Calculated properties

theta-Al$_2$O$_3$, H$_{\mathrm{i}}$ center, charge 0, spin 1/2, about Cs symmetry, nucleus: Al with 6 O at 1.85 to 2.01 Å, 4.01 Å from the atom with the most spin, mean of 2 alike | hybrid DFT (HSE06) (remark: this charge is never the stable one) | ²⁷Al C$_Q$ 3.05 MHz | electric field gradient asymmetry parameter 0.73 | site spin magnetisation (Voronoi-cell integration) 0.005 electrons | local s-channel spin population (PAW-sphere projection) 0.002 electrons | p-orbital spin population in the atom's PAW sphere 0.002 electrons | integrated d spin density inside the atomic PAW sphere 0.001 electrons
wurtzite AlN (space group P6$_3$mc), V$_{\mathrm{Al}}$ center, charge -1, spin 1, about Cs symmetry, nucleus: Al with 4 N at 1.86 to 1.90 Å, 1.89 Å from the atom with the most spin | PBEsol on HSE06 geometries | ²⁷Al C$_Q$ -4.30 MHz | site spin magnetisation (Voronoi-cell integration) 0.005 electrons